Simulation summary

Calculations on the (001) surface of iron(III) tantalate (P2/c) (outermost layer 2 O, subsurface FeTa) with r2SCAN+U yield a surface energy of 1.54 J/m².
With r2SCAN+rVV10, we obtain for the (001) surface of Sb2F13 (P-1) (ending in F over F) (remark: The work function lies outside the usual range, so it may be wrong) a surface energy of 0.13 J/m².
With DFT (r2SCAN), we obtain for the (10-1) surface of monoclinic Nb$_6$C$_5$ (C2/m) (outermost layer Nb, subsurface Nb$_4$C$_5$) a surface energy of 1.98 J/m².
With DFT (r2SCAN), we obtain for the (10-10) surface of SmPdP (P6$_3$/mmc) (outermost layer half a plane of Sm, subsurface PdP) a surface energy of 1.67 J/m².